{"compound": "beta-MgCl2", "system": "neutral vacancy on the Mg sublattice, under +1% of biaxial strain in the (0001) plane, 72-atom cell, Mg-rich", "method": "rVV10", "defect formation energy [eV]": 7.85}
{"compound": "MoSeTe", "space_group": "P3m1", "system": "neutral vacancy on the Te sublattice (site 1 of 4), 36-atom cell, from the pure elements", "method": "DFT (LDA)", "remark": "doubtful: it includes the strain energy of another functional's geometry", "defect formation energy [eV]": 2.79}
{"compound": "HfTiSi4", "space_group": "Amm2", "system": "neutral vacancy on the Si sublattice (site 3 of 4), 30-atom cell, from the pure elements", "method": "DFT-r2SCAN", "remark": "doubtful: it includes the strain energy of another functional's geometry", "defect formation energy [eV]": 1.27}
{"compound": "ZnAl2O4 spinel", "space_group": "Fd-3m", "system": "neutral O vacancy, 28-atom cell, from the pure elements", "method": "DFT-PBEsol", "defect formation energy [eV]": 5.89}